Q: What does rev-vdW-DF2 give for atomic S on the TiN(100) surface (S areal density 1.4 nm⁻², minimum-energy site)?
A: The vibrational frequency of S in the fixed host (lowest of three modes) is 86 cm⁻¹, the vibrational frequency of S in the fixed host (middle of three modes) is 91 cm⁻¹ and the vibrational frequency of S in the fixed host (highest of three modes) is 396 cm⁻¹.